## ordered Sn<sub>0.2</sub>Ge<sub>0.8</sub>Te (010) surface in Cm, d<sub>slab</sub> = 8.4 Å
r2SCAN+rVV10 results
valence band maximum below the vacuum level: 4.66 eV